Q: What does transition-state theory on rev-vdW-DF2//r²SCAN+rVV10 give for the etch step (*N)3SiF + HF(g) + NH3(g) → (*N)2SiF2 + *NH + NH3(g) (HF breaking the Si-N back bond, with NH3 as the proton's relay) on a-Si₃N₄ surface model with 4.3 NH₂ sites and 4.3 NH sites per nm² (at the Si atom initially bonded to one F (1.61 Å) and three N (1.74, 1.74, 1.75 Å), 1.74 Å bond cleaved, 1.16 nm² surface cell) (remark: r2SCAN+rVV10 missed its lab check on barriers; a higher saddle may lie on the way; its edge-sharing tetrahedra may be unusually reactive; one patch of a glass that a learned potential made; one site of one small amorphous model; the surface is metastable, as it has a lower form)?
A: The log10 of the rate constant of crossing the barrier in s⁻¹ (from the adsorbed state, 25 °C) is -25.9, the log10 of the rate constant of crossing the barrier in s⁻¹ (from the adsorbed state, 250 °C) is -9.6 and the log10 of the rate constant of crossing the barrier in s⁻¹ (from the adsorbed state, 600 °C) is -1.0.

Task: estimate the transition-state theory on HSE06-D3(BJ)//r²SCAN+rVV10 result for the reaction GeH4(g) → GeH3* + H* (dissociative adsorption) at the two atoms of one dimer (bare Si and bare Si) on clean Si(001)-(2×1) with one C atom in the nearest equivalent top-layer site not bonded to the reaction site (cell cross-section 2.36 nm² parallel to the surface) (remark: r2SCAN+rVV10 missed its lab check on barriers).
Answer: log10 of the rate constant of crossing the barrier in s⁻¹ (from the adsorbed state, 800 °C) 10.9 and log10 of the rate constant of crossing the barrier in s⁻¹ (from the adsorbed state, 1000 °C) 11.1

Q: What does transition-state theory on HSE06-D3(BJ)//r²SCAN+rVV10 give for the reaction O-HfCl3* + HCOOH → O-HfCl2(O2CH)* + HCl (co-reactant's ligand exchange; following O-H* + HfCl4 → O-HfCl3* + HCl; the grafted Hf is bonded to one O and one OH of the surface) on α-cristobalite SiO₂(101) with 4.9 single Si-OH groups per nm² (cell cross-section 1.63 nm² parallel to the surface) (remark: r2SCAN+rVV10 missed its lab check on barriers; the products lie above the transition state; the saddle may be that of another motion)?
A: The log10 of the rate constant of crossing the barrier in s⁻¹ (from the adsorbed state, 400 °C) is 7.0.

Q: What does transition-state theory on HSE06-D3(BJ)//r²SCAN+rVV10 give for the ligand transfer F* + AlCl(CH3)2 → Cl* + AlF(CH3)2, which hands Cl to the added Hf atom (originally bonded to 6 F) on (100) surface of HfF₄ with one extra HfF₄ unit (simulation cell with a 1.52 nm² cross-section parallel to the surface) (remark: r2SCAN+rVV10 missed its lab check on barriers; a barrierless path may exist; a higher saddle may lie on the way; a lower path may exist; the products lie above the transition state)?
A: The log10 of the rate constant of crossing the barrier in s⁻¹ (from the adsorbed state, 150 °C) is 8.4, the log10 of the rate constant of crossing the barrier in s⁻¹ (from the adsorbed state, 250 °C) is 9.2 and the log10 of the rate constant of crossing the barrier in s⁻¹ (from the adsorbed state, 350 °C) is 9.8.